Compound & Symmetry & measured & Method & Formation energy [eV/atom] \\
\hline
fluorite-type mercury difluoride & - & formation enthalpy = -400 kJ/mol (298 K) & DFT-PBE & -1.4 \\
Tl2GaTe3O12 & R-3m & - & DFT (r2SCAN) & -1.1 \\
kalsilite (KAlSiO$_{4}$) & P6$_{3}$ & formation enthalpy = -2114.5 kJ/mol, or -3.1308 eV/atom (kalsilite, 298 K) & r²SCAN0 & -3.1 \\
Ta$_{2}$PdSi & I4/mcm & - & DFT-PBE & -0.4 \\
K2TeO3 & Cm & - & hybrid DFT (HSE06) & -1.5 \\
Sr3NiPtO6 & R-3c & - & DFT (r2SCAN) & -2.1 \\
zinc titanium nitride & I$\bar{4}$2d & - & DFT (r2SCAN) & -1.1 \\
Cs4CrS4 & R3c & - & DFT-PBE & -1.0 \\